the ligand-exchange pathway from HfF₄ + BCl₃ to HfClF₃ + BCl₂F in the gas phase was studied in ωB97X-D3(BJ), where its Hf-Cl distance (new bond in the first product) equals 2.34 Å, its Hf-Cl Mayer bond order (new bond in the first product) equals 1.08, its Hirshfeld charge on the Hf in the first product equals 0.96 e, its B-F distance (new bond in the second product) equals 1.32 Å, its B-F Mayer bond order (new bond in the second product) equals 1.27 and its Hirshfeld charge on the B in the second product equals 0.25 e.
the product complex of the gas-phase ligand exchange HfCl4 + Ga(CH3)3 → Hf(CH3)Cl3 + Ga(CH3)2Cl (singlet) was studied in ωB97X-D3(BJ), where its Hf-Cl distance (bond that the reaction breaks) equals 2.55 Å, its Hf-Cl Mayer bond order (bond that the reaction breaks) equals 0.60, its Ga-C distance (bond that the reaction breaks) equals 4.32 Å, its Ga-C Mayer bond order (bond that the reaction breaks) equals 0.00, its Hf-C distance (bond that the reaction forms) equals 2.17 Å and its Hf-C Mayer bond order (bond that the reaction forms) equals 1.15.